At the DFT (PBEsol) level, AgIn5 (Cmmm, no. 65) shows a lowest optical phonon at the zone centre (negative if imaginary) of 32.67 cm⁻¹.

At the MS1 level, MgGa2SnN4 (Amm2, no. 38) (remark: doubtful: it includes the strain energy of another functional's geometry) shows an energy relative to the I-42m order of 59.23 meV/atom.

At the DFT (PBEsol) level, Pb3Cd2S3Te2 (R3m, no. 160) (+3% [1-100] uniaxial strain) shows a calculated band gap of 0.5 eV.

At the TASK level, CuInTe2 (Pm, no. 6) shows a hole mass (harmonic mean over directions) of 0.314 m_e. As measured, CuInTe2 (chalcopyrite, I-42d) has a hole mass of 0.158 m_e (split-off, optical).

According to OFR2, TaCu5 (P4/mmm) has a density of states within about 0.2 eV of the Fermi level of 0.492 states/eV per atom.

At the HSE06 hybrid DFT level, IrRu4Ni3 (P2/m) shows a volume of 12 Å³/atom.

At the PET-OMAD-S (machine-learned potential) level, GaAl4PAs4 (Imm2) shows an elastic Debye temperature of 367.8 K.

According to DFT (PBEsol), LiBa4TaNb2O12 (I4/mmm, no. 139) (remark: doubtful) has a hole mass (harmonic mean over directions) of 1.557 m_e.